Calculated properties

Q: What does PBEsol give for a two-dimensional structure of WSSe (remark: doubtful)?
A: The ionization energy is 5.13 eV.

Task: estimate the PBEsol+SOC result for a two-dimensional structure of H2CdO2 (+1% in-plane biaxial strain).
Answer: ionization energy 4.34 eV

Task: estimate the PBE result for a two-dimensional structure of Ga6Te3SeS2 (remark: doubtful).
Answer: ionization energy 5.34 eV

Task: estimate the PBEsol result for a two-dimensional structure of ordered Hf0.5Ti0.5S3 (+1% in-plane biaxial strain) (remark: doubtful).
Answer: ionization energy 5.81 eV

Task: estimate the PBE result for a two-dimensional structure of RhTaS4.
Answer: ionization energy 5.96 eV

Q: What does LDA give for a two-dimensional structure of ordered Mo0.5W0.5Te2 (-1.5% in-plane biaxial strain)?
A: The ionization energy is 5.01 eV.

Task: estimate the revTPSS result for a sheet of AuBr.
Answer: ionization energy 5.93 eV

Task: estimate the r²SCAN+D3(BJ) result for a sheet of AlI3.
Answer: ionization energy 6.48 eV

Task: estimate the HSE06@PBE result for a two-dimensional structure of MoSSe (+1% in-plane biaxial strain) (remark: doubtful).
Answer: ionization energy 5.59 eV

Task: estimate the r²SCAN result for a two-dimensional structure of ordered Hf0.75Zr0.25Se2 (+0.75% in-plane biaxial strain).
Answer: ionization energy 6.04 eV

Task: estimate the HSE06 result for a two-dimensional structure of SnPbO2 (ε = +1.5% along the shortest lattice translation, zero transverse strain) (remark: doubtful).
Answer: ionization energy 6.29 eV

Q: What does PBEsol give for a two-dimensional structure of zirconium(IV) sulfide (ZrS2) (-1.5% in-plane biaxial strain)?
A: The ionization energy is 6.25 eV.

Q: What does RPBE give for a two-dimensional structure of molybdenum diselenide (MoSe2)?
A: The ionization energy is 5.35 eV.

Task: estimate the r²SCAN+D3(BJ) result for a sheet of GaS (on the lattice of GaSe).
Answer: ionization energy 6.29 eV

Q: What does revPBE+D3(BJ) give for a sheet of LaOBiS2 (+1.6% biaxial strain in its plane)?
A: The ionization energy is 5.24 eV.

Q: What does r²SCAN give for a two-dimensional structure of manganese bromide (MnBr2) (+1% in-plane biaxial strain)?
A: The ionization energy is 6.60 eV.

Task: estimate the PBE result for a sheet of Ge2SSe (+1% biaxial strain in its plane).
Answer: ionization energy 4.88 eV

Q: What does PBEsol give for a two-dimensional structure of ordered W0.5Mo0.5Se0.5Te1.5 (remark: doubtful)?
A: The ionization energy is 5.06 eV.

Q: What does PBEsol give for a two-dimensional structure of ordered InSe0.5S0.5 (+1.2% in-plane biaxial strain) (remark: doubtful)?
A: The ionization energy is 6.21 eV.

Task: estimate the PBE result for a sheet of HfSSe.
Answer: ionization energy 5.80 eV

Q: What does LDA give for a sheet of Hf2SSe3?
A: The ionization energy is 5.94 eV.

Task: estimate the r²SCAN result for a sheet of Bi2Se3.
Answer: ionization energy 6.25 eV

Q: What does LAK give for a two-dimensional structure of Sb2STe2 (+2.25% in-plane biaxial strain) (remark: doubtful)?
A: The ionization energy is 6.21 eV.

Q: What does HSE06 give for a two-dimensional structure of BiScSb2Se6 (remark: doubtful)?
A: The ionization energy is 6.20 eV.

Task: estimate the LDA result for a sheet of AlSe (on the lattice of GaSe).
Answer: ionization energy 6.04 eV

Q: What does HSE06@PBE give for a sheet of InGaSSe (+0.75% biaxial strain in its plane)?
A: The ionization energy is 6.39 eV.

Q: What does MS2 give for a two-dimensional structure of PtSSe (remark: doubtful)?
A: The ionization energy is 6.57 eV.

Task: estimate the HSE06 result for a two-dimensional structure of tin(IV) selenide (SnSe2).
Answer: ionization energy 6.59 eV

Q: What does HSE03 give for a two-dimensional structure of BiSbSe3 (+4.8% in-plane biaxial strain) (remark: doubtful)?
A: The ionization energy is 6.16 eV.

Task: estimate the HSE06@PBE result for a two-dimensional structure of platinum(IV) sulfide (PtS2) (+2.4% in-plane biaxial strain).
Answer: ionization energy 6.92 eV

Task: estimate the r²SCAN result for a two-dimensional structure of ScGe2SbS5 (uniaxial strain of +2% parallel to the shortest primitive vector) (remark: doubtful).
Answer: ionization energy 6.64 eV

Q: What does LDA give for a sheet of GeBiSbS4 (remark: doubtful)?
A: The ionization energy is 5.72 eV.